Within revTPSS, Sn₂InPd₃ in P6̄m2 (remark: doubtful: it includes the strain energy of another functional's geometry) is found to have an energy relative to the P6/mmm order with 60% unlike pairs of 48.61 meV/atom.